Simulation summary

Q: What does r2SCAN+rVV10 give for Cr1 Cs2 Li1 S4 (Fddd)?
A: The principal EFG component Vzz at the S site is 3.69 ×10²¹ V/m², the EFG asymmetry parameter η at the S site is 0.81, the absolute value of eQV_zz/h at the sulfur nucleus is 6.20 MHz and the highest nuclear quadrupole resonance frequency of sulfur is 3.42 MHz.

Task: estimate the r2SCAN+rVV10 result for Mo1 Rb1 S4 Tl1 (Cmcm).
Answer: principal EFG component Vzz at the Mo site 0.14 ×10²¹ V/m², EFG asymmetry parameter η at the Mo site 0.16, absolute value of eQV_zz/h at the molybdenum nucleus 0.075 MHz and highest nuclear quadrupole resonance frequency of molybdenum 0.022 MHz